We ran r2SCAN+SOC on NiAg (#51) and found that its net magnetic moment is 0.26 μB per atom. When Ir5Co (Amm2) (spins parallel) is calculated with LDA (VWN), the net magnetic moment is 0.19 μB per atom. We ran DFT (PBEsol) on UOsGa₅ (#123) and found that its net magnetic moment is 0.00 μB per atom. When rhenium hexafluoride (#148) is calculated with r2SCAN meta-GGA, the net magnetic moment is 0.14 μB per atom. When VFeCoGa (#216) (uniaxial [001] strain of -1.6%) is calculated with r2SCAN meta-GGA (remark: doubtful), the net magnetic moment is 0.26 μB per atom. We ran DFT (PBEsol) on ordered Cs₁.₅Rb₀.₅IrClBr₅ (#25) and found that its net magnetic moment is 0.11 μB per atom. We ran DFT (PBEsol) on Ta2TiWCo8 (P-4m2) and found that its net magnetic moment is 0.22 μB per atom. When MnFePt₂Ni₂ (#3) is calculated with TM, the net magnetic moment is 0.00 μB per atom.